Simulation summary

| Compound | Space group | System | experiment | Theory | Remark | Electron effective mass [m0] |
|---|---|---|---|---|---|---|
| KTaO3 | Pm-3m | - | electron mass = 0.8 m_e (perovskite, density-of-states, Seebeck coefficient) | revPBE | - | 0.41 |
| ordered Ba₀.₇₅Sr₀.₂₅MoO₄ | P1, triclinic | (010) in-plane biaxial strain of +1.5%, no out-of-plane cell relaxation | - | r2SCAN | doubtful | 2.45 |